First-principles data

[r2SCAN] Pr3Tb3Al2Br6 (0 1 0) surface [#69] (remark: on the PrTb3Al2Br2 side of (010), nearest to Al): energy of H2's fragments side by side in r2SCAN = -0.75 eV
[r2SCAN] Ni2Cu2Zn3Sn (01-18) surface [#166] (remark: on (01−18), next to Ni and Zn): energy of H2's fragments side by side in r2SCAN = -0.21 eV
[r2SCAN] Li10Mg2O7 (1 1 -1) surface [#12] (remark: on (11−1), next to Li, Mg and O): energy of H2's fragments side by side in r2SCAN = -0.60 eV
[r2SCAN] LiRuGaSn [F-43m], (111) surface (remark: on the second side of (111), next to Ru): energy of H2's fragments side by side in r2SCAN = -0.75 eV